Computed values

r2SCAN gives zirconium monosilicide (ZrSi) (Fm-3m) a second-order elastic constant C44 of 27.50 GPa, a polycrystalline Poisson's ratio ν (Hill average) of 0.312, a polycrystalline longitudinal elastic wave velocity v_l of 6.031 km s⁻¹, a polycrystalline transverse sound velocity of 3.154 km s⁻¹ and a Debye temperature from elastic constants of 388.8 K.
r2SCAN predicts that TiIr (Cmmm) (+1.5% (001) biaxial strain) (remark: without LO-TO splitting) has a highest Γ-point phonon frequency of 290 cm⁻¹.
PBEsol predicts that L12 AuAg3 has a calculated band gap of 0.00 eV.
r2SCAN predicts that CdSn3Se4 (P4/mmm) has a cell parameter a of 4.215 Å, a length of lattice vector c of 11.82 Å, a crystal density of 6.203 g/cm³, a mean distance to the closest neighbouring atom of 2.886 Å, a smallest first-neighbour distance of selenium of 2.829 Å and a first-shell Se bond distance (max.) of 3.080 Å.
r2SCAN gives Cd3HgSe2Te2 (P3m1) a wavenumber of the lowest-lying optical phonon at the Brillouin zone centre (negative if imaginary) of 19.72 cm⁻¹.
HSE06 predicts that Ti2Se (P6_3/mmc) (at the lattice parameters of Ti2Te) has a wavenumber of the lowest-lying optical phonon at the Brillouin zone centre (negative if imaginary) of 89.66 cm⁻¹.
PBEsol gives In2AlP2N (P3m1) a wavenumber of the lowest-lying optical phonon at the Brillouin zone centre (negative if imaginary) of 44.13 cm⁻¹.
DD-r²SCANH+SOC gives Zn2Ga2O5 (R3m) a calculated band gap of 4.02 eV.
PBEsol gives LiAuH2 (R-3m) (-3% uniaxial strain along [11-20]) an average volume per atom of 9.9 A^3/atom.
PET-OMat-S (machine-learned potential) gives Rh2B (Pnnm) a formation energy per atom of -0.27 eV/atom.
HSE06 predicts that CuAl4InO8 (R3m) (on the lattice of CuAl4GaO8) has a calculated lowest direct bandgap of 2.376 eV.
r2SCAN gives Fr4K2IBr5 (Cm) an average nearest-neighbor distance around I (CN = 6) of 3.703 Å and an average nearest-neighbor distance around Br (CN = 6) of 3.624 Å.